Calculated properties

B2GP-PLYP-D3(BJ)//ωB97X-D3(BJ) predicts that the gas-phase electron-impact dissociative ionization CFClBr2 + e⁻ → Br⁺ + CFClBr + 2e⁻ (remark: this method's mean absolute error is over its lab check's limit) has a thermochemical threshold at 0 K of 14.12 eV.